According to PBE0, rhombohedral Pb4 S1 Se2 Te1 [R3m] has a volume of 29.9 Å³/atom. At the rVV10 level, C14H10N4O4 [P-1] (-0.8% uniaxial strain along [100]) shows an energy relative to the unstrained cell of 0.003 meV/atom and a uniaxial stress, positive in tension of -0.069 GPa. According to r2SCAN+D3(BJ), tetragonal I1 N1 U1 [P4/nmm] has a largest spin moment on one atom of 1.618 μB. At the MACE-MPA-0 (machine-learned potential) level, trigonal In1 Li1 O6 Pb2 [P-31m] shows a shear modulus (Hill average) of 52.27 GPa, a Young's modulus (Hill average) of 136.5 GPa, an elastic constant C11 of 215.9 GPa, an elastic constant C12 of 102.9 GPa, an elastic constant C13 of 65.31 GPa and an elastic constant C33 of 171.9 GPa. According to rVV10, orthorhombic C2 F3 N1 [Cmc2_1] (at 3 GPa) (remark: doubtful) has a hole mass (harmonic mean over directions) of 5.478 m_e. According to MACE-MPA-0 (machine-learned potential), Ca2Hf2ZrO8 [C2/m] has a bulk modulus of 114 GPa. According to SevenNet-0 (machine-learned potential), LaNi3PtAl6 [Amm2] has a volume of 15.8 Å³/atom. At the SevenNet-l3i5 (machine-learned potential) level, tetragonal C1 Co1 Mg1 Rh2 [P4/mmm] shows a volume of 12.7 Å³/atom. At the GGA-PBEsol level, rutile GeO2 ([100] axis strained uniaxially by +1%) shows an energy relative to the unstrained cell of 0.469 meV/atom and a uniaxial stress, positive in tension of 1.806 GPa. According to HSE06+D3, C4H9PO4S [Pc] has a calculated smallest direct gap of 5.496 eV. According to GGA-PBEsol, BaPd2 [P6/mmm] has a density of 7.782 g/cm³, a mean distance to the nearest neighbour of 2.827 Å, a lattice constant a of 4.423 Å, a lattice constant c of 4.411 Å and a mean distance from the Pd site to its 3 nearest neighbours of 2.553 Å. According to GGA-PBEsol, tetragonal Co2 Fe3 Mn3 Pt2 [P4mm] (remark: doubtful) has a largest spin moment on one atom of 3.224 μB.